First-principles data

interstitial H in amorphous InGaZnO4 (cooling rate of 3 × 10¹² K/s), charge -1, H bonded to an O whose neighbours are Ga at 1.98 Å, Ga at 2.04 Å, Zn at 2.40 Å, next O at 2.81 Å from the H by r2SCAN (remark: a learned potential made the glass; this method's wavenumbers just missed their lab check) -> harmonic wavenumber of the O–H stretching mode 3774 cm⁻¹, oxygen–hydrogen bond length 0.963 angstrom, Bader charge of H 0.56 e
amorphous indium gallium oxide (In:Ga = 1:2 in atomic ratio) with interstitial hydrogen, defect charge +1, hydroxyl bridging Ga and In via its O, with bonds of 1.85 and 2.20 Å respectively, H to next O 1.59 Å by r2SCAN (remark: a learned potential made the glass; this method's wavenumbers just missed their lab check) -> harmonic wavenumber of the O–H stretching mode 2941 cm⁻¹, oxygen–hydrogen bond length 1.003 angstrom, Bader charge of H 0.63 e
interstitial H in amorphous In-Ga oxide (In:Ga = 2:1), charge -1, as a hydroxyl whose O is bonded to In at 2.24 Å, In at 2.29 Å, In at 2.37 Å, with the next O 1.81 Å from H by r2SCAN (remark: a learned potential made the glass; this method's wavenumbers just missed their lab check) -> harmonic wavenumber of the O–H stretching mode 3422 cm⁻¹, oxygen–hydrogen bond length 0.982 angstrom, Bader charge of H 0.59 e
H_i in a-In-Ga-Zn-O (In:Ga:Zn = 4:1:1), q = +1, H attached to an O that binds In at 2.15 Å, 2.19 Å and 2.31 Å, with the second-nearest O 1.72 Å from H by r2SCAN (remark: a learned potential made the glass; this method's wavenumbers just missed their lab check) -> harmonic wavenumber of the O–H stretching mode 3148 cm⁻¹, oxygen–hydrogen bond length 0.993 angstrom, Bader charge of H 0.63 e
amorphous indium zinc oxide (In:Zn = 1:5 in atomic ratio) with interstitial hydrogen, q = +1, H attached to an O that binds Zn at 1.97 Å, 2.03 Å and 2.10 Å, with the second-nearest O 2.08 Å from H by r2SCAN (remark: a learned potential made the glass; this method's wavenumbers just missed their lab check) -> harmonic wavenumber of the O–H stretching mode 3620 cm⁻¹, oxygen–hydrogen bond length 0.969 angstrom, Bader charge of H 0.57 e
interstitial H in amorphous Ga-Zn oxide (Ga:Zn = 5:1), charge -1, as a hydroxyl whose O is bonded to Ga at 1.88 Å, Zn at 2.20 Å, with the next O 2.08 Å from H by r2SCAN (remark: a learned potential made the glass; this method's wavenumbers just missed their lab check) -> harmonic wavenumber of the O–H stretching mode 3750 cm⁻¹, oxygen–hydrogen bond length 0.964 angstrom, Bader charge of H 0.59 e
amorphous indium gallium oxide (In:Ga = 1:1 in atomic ratio) with interstitial hydrogen, q = +1, H attached to an O that binds In at 2.17 Å, 2.34 Å and 2.59 Å, with the second-nearest O 2.03 Å from H by r2SCAN (remark: a learned potential made the glass; this method's wavenumbers just missed their lab check) -> harmonic wavenumber of the O–H stretching mode 3479 cm⁻¹, oxygen–hydrogen bond length 0.980 angstrom, Bader charge of H 0.61 e
amorphous indium gallium oxide (In:Ga = 1:5 in atomic ratio) with interstitial hydrogen, defect charge -1, hydroxyl bridging Ga and In via its O, with bonds of 1.93 and 2.16 Å respectively, H to next O 1.74 Å by r2SCAN (remark: a learned potential made the glass; this method's wavenumbers just missed their lab check) -> harmonic wavenumber of the O–H stretching mode 3413 cm⁻¹, oxygen–hydrogen bond length 0.979 angstrom, Bader charge of H 0.62 e